Calculated properties

Within HSE06 on r2SCAN+rVV10 geometries, polar orthorhombic (Pca21) ZrO2 with Sr on 6.25% of the cation sites and compensating vacancies on 3.12% of the O sites ((001) film at -2% biaxial strain, one quasi-random Zr30Sr2O62 cell, uniform polarization reversal with oxygen crossing the cation planes, through Pbcm) is found to have a theoretical band gap (at the transition state) of 4.73 eV.

ZrSSe (S/Zr/Se, bottom to top) atop monolayer PtSe2, AbC BaC stacking (sites lettered from the bottom, anions in capitals, strained to a common lattice) was studied in rev-vdW-DF2 (remark: not checked against measurements), where its theoretical band gap equals 0.47 eV.

Within HSE06 on r2SCAN+rVV10 geometries, a superlattice of alternating (110) layers of perovskite SrTiO3 and SrZrO3 (1 and 3 cation planes in turn, stress-free, space group P21) (remark: not checked against measurements) is found to have a theoretical band gap of 4.77 eV.

HfO2 (polar orthorhombic Pca2₁) doped with Gd on 6.25% of the cation sublattice and charge-balanced by vacancies on 1.56% of O sites ((001) film at 0% biaxial strain, one quasi-random Hf30Gd2O63 cell, uniform polarization reversal through the tetragonal structure) was studied in HSE06 on r2SCAN+rVV10 geometries (remark: 4f levels left out), where its theoretical band gap (at the transition state) equals 5.26 eV.

Within HSE06 on r2SCAN+rVV10 geometries, N-doped Pca2₁ HfO2 with N substituting on 3.12% of the anion sublattice and compensating O vacancies on 1.56% of O sites ((001) film at -2% biaxial strain, Hf32O61N2 cell, uniform polarization reversal with oxygen crossing the cation planes, through Pbcm) is found to have a theoretical band gap (at the transition state) of 4.38 eV.

Within LDA, monoclinic (P21/c) HfO2 with Sr on 6.25% of the cation sites and compensating vacancies on 3.12% of the O sites (clamped to the polar phase's (111) plane at +2% biaxial strain, in its own lowest orientation, one quasi-random Hf30Sr2O62 cell) (remark: not checked against measurements) is found to have a theoretical band gap (counting any defect levels) of 3.37 eV.

Within HSE06, Mg/Ta co-substituted Pca2₁ HfO2 (Mg on 3.12% of cation sites, Ta on 6.25% of cation sites) (stress-free, one quasi-random Hf29Ta2MgO64 cell) (remark: not checked against measurements) is found to have a theoretical band gap (counting any defect levels) of 5.39 eV.

Within rev-vdW-DF2 with spin-orbit coupling, a bilayer of PtSSe (Se-Pt-S from the bottom) on PtSSe (S-Pt-Se from the bottom) in AbC BcA stacking (sites lettered from the bottom, anions in capitals) (remark: not checked against measurements) is found to have a theoretical band gap of 0.99 eV.

Within HSE06 on r2SCAN+rVV10 geometries, polar orthorhombic (Pca21) ZrO2 with In on 6.25% of the cation sites and compensating vacancies on 1.56% of the O sites (clamped to the polar phase's (111) plane at +2% biaxial strain, in its own lowest orientation, one quasi-random Zr30In2O63 cell) (remark: not checked against measurements) is found to have a theoretical band gap (counting any defect levels) of 5.00 eV.

antipolar orthorhombic (Pbca) Hf0.5Zr0.5O2 with Ca on 3.12% of the cation sites and Ta on 6.25% of the cation sites (stress-free, one quasi-random Zr15Hf14Ta2CaO64 cell) was studied in r2SCAN (remark: not checked against measurements), where its theoretical band gap (counting any defect levels) equals 4.16 eV.

Within HSE06 on r2SCAN+rVV10 geometries, a bilayer of GaSe-type GaInS2 (S-In-Ga-S from the bottom) on GaSe in AbbA CbbC stacking (sites lettered from the bottom, anions in capitals, strained to a common lattice) (remark: not checked against measurements) is found to have a theoretical band gap of 1.96 eV.

a bilayer of ZrSSe (Se-Zr-S from the bottom) on SnSe2 in AbC BcA stacking (sites lettered from the bottom, anions in capitals, strained to a common lattice) was studied in rev-vdW-DF2 (remark: not checked against measurements), where its theoretical band gap equals 0.50 eV.